Simulation summary

Calculations on a (010)-oriented surface of auric oxide in Fdd2, no. 43 (6.4 Å thick film) with HSE06@PBE yield a calculated electronic band gap of 1.04 eV.